Simulation summary

[r2SCAN+rVV10//rev-vdW-DF2] HI on Cl/Rh(111) at an Cl precoverage of 7.0 atoms/nm², 1.01 nm² cell (remark: the same calculation in rev-vdW-DF2 missed its lab check on clean surfaces; an adsorbed state may be short-lived; the slab's lower magnetic state isn't used): adsorption energy E_ads (negative = bound) = -0.46 eV, adsorption energy difference from the bare surface (positive if weaker) = 0.44 eV